Simulation summary

At the r2SCAN meta-GGA level, YMgGa (P-62m) shows a heat of formation of -0.59 eV/atom.
According to r2SCAN+rVV10, monoclinic ScKP4O12 (No. 15) has an average volume per atom of 11.9 Å³ per atom.
According to HSE06 hybrid DFT, orthorhombic GaLiS2 has a theoretical Eg (direct) of 4.23 eV, a volumetric mass density of 2.90 g/cm3 and a formation energy ΔEcp relative to the most competing phases of -107 meV per atom. As measured, GaLiS2 (Pna21) has a band gap of 4.15 eV and a density of 2.94 g/cm³ (calculated X-ray density).
According to r2SCAN+rVV10, Mg3MoO6 (R3) has an average volume per atom of 10.3 Å³ per atom.